DFT results

We ran SevenNet-0+D3(BJ) (machine-learned potential) on B5P3Sb2 [R3m] (biaxial ε_∥ = +3%, (0001) plane) and found that its mean atomic volume is 14.5 A^3/atom.

We ran DFT-HSE06 on Cs4GaI5 [I4] (remark: doubtful: it includes the strain energy of another functional's geometry) and found that its ΔE_f is -1.48 eV atom⁻¹.

We ran DFT-PBEsol on AsCd2Cs4Mg2P3 [Fmm2] (remark: doubtful) and found that its hole effective mass m_h* harmonically averaged over directions is 0.561 m_0.

When Co2GaSc3 [P4/mmm] is calculated with DFT-r2SCAN, the wavenumber of the lowest-lying optical phonon at the Brillouin zone centre (negative if imaginary) is 110.5 cm-1.